PBEsol ΔSCF on r2SCAN+rVV10 geometries gives a surface Zn atom (bonded to 3 F and O, and to O of the adsorbate; 1.3 Å below the adsorbate-free surface's top heavy atom) beside intact adsorbed acetic acid on fluorinated w-ZnO(10-10), 11.9 F nm⁻² (surface coverage 0.75 nm⁻²) (remark: its lab check passed, but had no case like this; the surface is metastable, as it has a lower form) a core-level Zn 2p3/2 binding-energy shift (relative to the substrate's own line) of 0.41 eV.